{"compound": "initially clean rutile TiO₂(110) with 5.2 O atoms per nm² each replaced by 2 Br atoms", "system": "reaction O(surface) + 2 HBr(g) → 2 Br(surface) + H2O(g), 1.15 nm² cell", "method": "RPA@PBEsol//r²SCAN+rVV10", "remark": "not checked against measurements; a rebuilt layer, which a real surface needn't reach; sensitive to the slab's thickness", "mean reaction energy (from zero up to this coverage) [eV]": -0.36}